First-principles data

[PET-OMat-S (machine-learned potential)] Pt5Ni intermetallic [P-62m], (10-10)-oriented surface, 12.2 Å film: surface energy per unit area = 1.87 J/m^2
[HSE06] Rb2MnHgCl6 [R-3], (11-20) surface, 10.9 Å film (remark: not the ground state): surface energy per unit area = 0.04 J/m^2
[PBEsol] GeSc2Te4(1 0 0) surface [I-4m2], 8.7 Å film: surface energy per unit area = 0.36 J/m^2
[HSEsol] Ca2ZrO4 (calcium zirconium oxide) [Pbam], (0 1 0)-oriented surface, 9.8 Å film (remark: doubtful: it includes the strain energy of another functional's geometry): surface energy per unit area = 1.21 J/m^2
[PBEsol] Ca2MgWO6 (calcium magnesium tungsten oxide) [P21/c], (0 1 0)-oriented surface, 8.3 Å film: surface energy per unit area = 1.43 J/m^2
[LDA] Mg2Ir3Zn3 intermetallic [Amm2], (0 1 0)-oriented surface, 11.8 Å film (remark: doubtful: it includes the strain energy of another functional's geometry): surface energy per unit area = 2.05 J/m^2
[PBEsol] CrRu2 [C2/m], (001) surface, 12.0 Å film: surface energy per unit area = 3.43 J/m^2
[LDA] Ca4ZnO5 (calcium zinc oxide) [I4], (1 1 0)-oriented surface, 10.4 Å film (remark: doubtful: it includes the strain energy of another functional's geometry): surface energy per unit area = 1.35 J/m^2
[PBEsol] cubic CaZrF6 [Fm-3m], (001) surface, 12.8 Å film: surface energy per unit area = 0.31 J/m^2
[LDA] Ag4Al intermetallic [I4/m], (1 0 1)-oriented surface, 10.2 Å film (remark: doubtful: it includes the strain energy of another functional's geometry): surface energy per unit area = 1.43 J/m^2
[MS1] U2N3 (uranium nitride) [P-3m1], (0001)-oriented surface, 11.3 Å film (remark: doubtful: it includes the strain energy of another functional's geometry): surface energy per unit area = 1.09 J/m^2
[PBEsol] Cu5Al2Si [I4/mmm], (100) surface, 7.5 Å film (remark: doubtful: the cells may differ in a second way, such as a distortion that only some of them made, so their differences needn't come from the stated change): surface energy per unit area = 1.39 J/m^2
[HSE06] MoGeSi(1 0 0) surface [P4/nmm], 13.6 Å film (remark: doubtful: it includes the strain energy of another functional's geometry): surface energy per unit area = 2.21 J/m^2
[PBEsol] AgVF6 [C2/m], (100) surface, 3.9 Å film: surface energy per unit area = 0.10 J/m^2
[PBEsol] Cs3AuO (cesium gold oxide) [P63/mmc], (10-10)-oriented surface, 13.4 Å film: surface energy per unit area = 0.08 J/m^2
[optB86b-vdW] ZrNiSi (zirconium nickel silicide) [I4/mmm], (0 0 1)-oriented surface, 6.5 Å film (remark: doubtful: it includes the strain energy of another functional's geometry): surface energy per unit area = 2.22 J/m^2
[MACE-MPA-0 (machine-learned potential)] Sc2S2Te(0 1 0) surface [Immm], 5.1 Å film: surface energy per unit area = 0.25 J/m^2
[r2SCAN] C11b Ti2Pd(1 0 1) surface, 5.9 Å film: surface energy per unit area = 2.20 J/m^2
[PET-MAD-S 1.6 (machine-learned potential)] PdAu2Al6 intermetallic [Immm], (0 0 1)-oriented surface, 6.3 Å film: surface energy per unit area = 1.23 J/m^2
[SevenNet-l3i5 (machine-learned potential)] InAl3P2Sb2(11-20) surface [P3m1], 8.3 Å film: surface energy per unit area = 0.51 J/m^2
[PET-OMat-S (machine-learned potential)] PdPS(0 0 1) surface [P213], 8.7 Å film: surface energy per unit area = 0.36 J/m^2
[PET-OMAD-S (machine-learned potential)] Zr3Au intermetallic [P4/mmm], (1 1 0)-oriented surface, 4.5 Å film: surface energy per unit area = 1.41 J/m^2
[HSE06] epsilon-Fe2N-type W2C(11-20) surface, 5.2 Å film (remark: doubtful: it includes the strain energy of another functional's geometry): surface energy per unit area = 3.54 J/m^2
[SevenNet-l3i5 (machine-learned potential)] BaIr4Si4 (barium iridium silicide) [I4/m], (0 0 1)-oriented surface, 8.2 Å film: surface energy per unit area = 1.23 J/m^2
[HSE06] Ti2Ta2Zn [Fmmm], (001) surface, 11.0 Å film (remark: doubtful: it includes the strain energy of another functional's geometry): surface energy per unit area = 2.41 J/m^2
[vdW-DF2] Ru2NiGeSi2 [P4/mmm], (110) surface, 6.3 Å film (remark: doubtful: it includes the strain energy of another functional's geometry): surface energy per unit area = 0.38 J/m^2
[PET-OMAD-S (machine-learned potential)] Ti5In2Sb (titanium indium antimonide) [I4/mmm], (1 0 0)-oriented surface, 8.3 Å film: surface energy per unit area = 1.39 J/m^2
[BLYP] eta-AuSn4(0 1 0) surface [Ccce], 17.6 Å film (remark: doubtful: it includes the strain energy of another functional's geometry): surface energy per unit area = 0.30 J/m^2
[PBEsol] Hf2Zr3N5 [I4/mmm], (001) surface, 11.3 Å film: surface energy per unit area = 1.66 J/m^2
[MACE-MPA-0 (machine-learned potential)] ScTi3In3 intermetallic [P63/m], (10-10)-oriented surface, 14.2 Å film: surface energy per unit area = 1.57 J/m^2
[r2SCAN] Pd2In [Pnma], (010) surface, 4.2 Å film (remark: doubtful: the cells may differ in a second way, such as a distortion that only some of them made, so their differences needn't come from the stated change): surface energy per unit area = 1.33 J/m^2
[PBEsol] antifluorite Mg2Si(3 1 1) surface, 22.9 Å film: surface energy per unit area = 1.25 J/m^2